DFT results

When MgHfCo2 [P4/mmm] is calculated with r²SCAN, the ε1 at 633 nm is 2.3 and the optical dielectric constant (imaginary part, 633 nm) is 21.
We ran r²SCAN on TaCoB4 [P6/mmm] and found that its ε1 at 633 nm is 2.8 and its optical dielectric constant (imaginary part, 633 nm) is 22.
We ran r2SCAN+rVV10 on SrYBi [I4/mmm] and found that its ε1 at 633 nm is 9.1 and its optical dielectric constant (imaginary part, 633 nm) is 4.4.
We ran r²SCAN on SrPtGa3 [I4mm] and found that its ε1 at 633 nm is -17 and its optical dielectric constant (imaginary part, 633 nm) is 19.
When ScTiRuIr [F-43m] is calculated with r²SCAN, the ε1 at 633 nm is 2.6 and the optical dielectric constant (imaginary part, 633 nm) is 24.
When Sr2MgPd3As4 [P-4m2] is calculated with r²SCAN, the ε1 at 633 nm is -3.0 and the optical dielectric constant (imaginary part, 633 nm) is 5.6.
We ran r2SCAN+rVV10 on MgSn4Te5 [R-3m] and found that its ε1 at 633 nm is -1.8 and its optical dielectric constant (imaginary part, 633 nm) is 51.
When NiRhAs4 [P21/c] is calculated with r²SCAN, the ε1 at 633 nm is 12 and the optical dielectric constant (imaginary part, 633 nm) is 29.
When V3MoB4 [Pmm2] is calculated with r²SCAN, the ε1 at 633 nm is -1.4 and the optical dielectric constant (imaginary part, 633 nm) is 23.
We ran r²SCAN on Co2Ge (dicobalt germanide) [P4/nmm] and found that its ε1 at 633 nm is -7.0 and its optical dielectric constant (imaginary part, 633 nm) is 21.
When La2RhGa [P21/m] is calculated with r²SCAN, the ε1 at 633 nm is -3.4 and the optical dielectric constant (imaginary part, 633 nm) is 14.
When Sr12Cu6In [Im-3] is calculated with r²SCAN, the ε1 at 633 nm is -5.4 and the optical dielectric constant (imaginary part, 633 nm) is 13.
We ran r²SCAN on Y3Pd4P4 [Immm] and found that its ε1 at 633 nm is 8.3 and its optical dielectric constant (imaginary part, 633 nm) is 13.
When Ti2MnGa2 [P4/mbm] is calculated with r²SCAN, the ε1 at 633 nm is 2.7 and the optical dielectric constant (imaginary part, 633 nm) is 23.
When Zr5In3 [Cmmm] is calculated with r²SCAN, the ε1 at 633 nm is 0.88 and the optical dielectric constant (imaginary part, 633 nm) is 18.
When La2Mg4RhPd [Amm2] is calculated with r²SCAN, the ε1 at 633 nm is -3.3 and the optical dielectric constant (imaginary part, 633 nm) is 21.
We ran r²SCAN on TbNiBC [P4/nmm] and found that its ε1 at 633 nm is 0.90 and its optical dielectric constant (imaginary part, 633 nm) is 19.
When ZrMo3 [P4/mmm] is calculated with r²SCAN, the ε1 at 633 nm is -5.9 and the optical dielectric constant (imaginary part, 633 nm) is 26.
We ran r²SCAN on Nb3In [P4/mmm] and found that its ε1 at 633 nm is 5.8 and its optical dielectric constant (imaginary part, 633 nm) is 30.
We ran r²SCAN on Tb2OsB6 [Pbam] and found that its ε1 at 633 nm is 14 and its optical dielectric constant (imaginary part, 633 nm) is 14.
When Mg3RhAu2In3 [P-62m] is calculated with r²SCAN, the ε1 at 633 nm is -12 and the optical dielectric constant (imaginary part, 633 nm) is 15.
When La2Au6In [P-3m1] is calculated with r²SCAN, the ε1 at 633 nm is -7.6 and the optical dielectric constant (imaginary part, 633 nm) is 18.
We ran r²SCAN on RuRh6Pt5 [Immm] and found that its ε1 at 633 nm is -32 and its optical dielectric constant (imaginary part, 633 nm) is 29.
When ZrNbNiSi2 [C2/m] is calculated with r²SCAN, the ε1 at 633 nm is 6.2 and the optical dielectric constant (imaginary part, 633 nm) is 19.
When Nb7Pt [R-3m] is calculated with r²SCAN, the ε1 at 633 nm is -12 and the optical dielectric constant (imaginary part, 633 nm) is 30.
When NiCu2Al3 [P4/mmm] is calculated with r²SCAN, the ε1 at 633 nm is -7.9 and the optical dielectric constant (imaginary part, 633 nm) is 30.
When SrPdP [I41md] is calculated with r²SCAN, the ε1 at 633 nm is 2.8 and the optical dielectric constant (imaginary part, 633 nm) is 14.
We ran r²SCAN on Ta4NiGe [I422] and found that its ε1 at 633 nm is 3.1 and its optical dielectric constant (imaginary part, 633 nm) is 19.
When AgGeS2 [Pmn21] is calculated with r²SCAN, the ε1 at 633 nm is 4.5 and the optical dielectric constant (imaginary part, 633 nm) is 2.8.
We ran r²SCAN on Sc8CP3Te4 [R-3m] and found that its ε1 at 633 nm is 8.4 and its optical dielectric constant (imaginary part, 633 nm) is 9.1.
We ran r²SCAN on CeEu2Si4 [Immm] and found that its ε1 at 633 nm is 4.6 and its optical dielectric constant (imaginary part, 633 nm) is 11.
When ZrPd6Te [P4/mmm] is calculated with r²SCAN, the ε1 at 633 nm is 11 and the optical dielectric constant (imaginary part, 633 nm) is 24.